DFT results

CoPTe [P213] was studied in GGA-PBEsol (remark: without LO-TO splitting), where its highest phonon wavenumber at q = 0 (without LO–TO splitting) equals 363 cm^-1.
NbAlF5 [Immm] was studied in MACE-MPA-0 (machine-learned potential) (remark: without LO-TO splitting), where its highest phonon wavenumber at q = 0 (without LO–TO splitting) equals 666 cm^-1.
Within SevenNet-0 (machine-learned potential), InAlPSb [P3m1] (remark: without LO-TO splitting) is found to have a highest phonon wavenumber at q = 0 (without LO–TO splitting) of 399 cm^-1.
BaBi [P-6m2] was studied in PET-MAD-S 1.6 (machine-learned potential) (remark: doubtful; without LO-TO splitting), where its highest phonon wavenumber at q = 0 (without LO–TO splitting) equals 98 cm^-1.
Within GGA-PBEsol, Al8Te3Se [Amm2] (remark: without LO-TO splitting) is found to have a highest phonon wavenumber at q = 0 (without LO–TO splitting) of 396 cm^-1.
Nb3Cr5 [Cmmm] was studied in PET-OMat-S (machine-learned potential) (remark: without LO-TO splitting), where its highest phonon wavenumber at q = 0 (without LO–TO splitting) equals 293 cm^-1.
Within SevenNet-l3i5 (machine-learned potential), TiNbPt10 [C2/m] (remark: without LO-TO splitting) is found to have a highest phonon wavenumber at q = 0 (without LO–TO splitting) of 197 cm^-1.
Mg5CoNi2O8 [P4/mmm] was studied in MACE-MPA-0 (machine-learned potential) (remark: not the ground state; without LO-TO splitting), where its highest phonon wavenumber at q = 0 (without LO–TO splitting) equals 437 cm^-1.
Within PET-OMat-S (machine-learned potential), Ru3Ni2Si5 [R-3m] (remark: without LO-TO splitting) is found to have a highest phonon wavenumber at q = 0 (without LO–TO splitting) of 330 cm^-1.
As4Se3 [R-3m] was studied in rev-vdW-DF2 (remark: without LO-TO splitting), where its highest phonon wavenumber at q = 0 (without LO–TO splitting) equals 261 cm^-1.
Within DFT-LDA, V2Ga [Cmcm] (remark: without LO-TO splitting) is found to have a highest phonon wavenumber at q = 0 (without LO–TO splitting) of 342 cm^-1.
Within PET-OMat-S (machine-learned potential), Pt2NiSi3 [R3m] (remark: without LO-TO splitting) is found to have a highest phonon wavenumber at q = 0 (without LO–TO splitting) of 368 cm^-1.